Calculated properties

| Formula | System | Method | Remark | Result |
|---|---|---|---|---|
| amorphous Al2O3 with 7.2 OH groups/nm² | Hf atom (in C12H33HfN4; bonded to 4 N, and to O of the surface) of reacted Hf(NEtMe)4 (turned into C12H33HfN4 (with H from the slab, on O)), coverage 0.45 × 10¹⁴ cm⁻² | r2SCAN ΔSCF on r2SCAN+rVV10 geometries | not checked against measurements; one small patch, and a learned potential made the glass; the surface is metastable, as it has a lower form; other products may be lower; less sure for a transition metal in a compound | Hf 4f7/2 core-level shift with respect to Hf bound to 4 N in gas-phase TEMAH 0.63 eV; initial-state part of the Hf 4f7/2 shift (relative to Hf bonded to 4 N in gaseous Hf(NEtMe)4) 1.17 eV; final-state (screening) part of the Hf 4f7/2 shift (relative to Hf bonded to 4 N in gaseous Hf(NEtMe)4) -0.54 eV |
| reaction CF3SH(g) + e⁻ → CF3⁻(g) + SH(g) | parent molecule: trifluoromethanethiol | r2SCAN-D4//ωB97X-D3(BJ) | not checked against measurements | thermochemical threshold at 0 K 1.58 eV |
| unsupported (111) nanosheet comprising 5 cationic layers of orthorhombic Pbcn-HfO2 | Miller indices referred to a 4.9 × 5.7 × 5.2 Å cell, clean surface | r2SCAN+rVV10 | not checked against measurements | CN_eff (cation layer 1 from the surface, two-face average) 4.9; CN_eff (cation layer 2 from the surface, two-face average) 5.9; CN_eff (cation layer 3 from the surface, two-face average) 5.9 |
| bare Mo(110) | reaction [C4H7O]* + MoCl5 → Cl* + [C4H7O]MoCl4* at a full inhibitor layer of butanal (bound by butanal → C4H7O* + ½ H2; 5.9 per nm²), less one molecule per cell,, 1.54 nm² cell | rev-vdW-DF2//r2SCAN+rVV10 | not checked against measurements; from a constrained structure, not a true saddle; the top may be a constrained point on the way into the layer | TS energy relative to separated reactants -0.99 eV |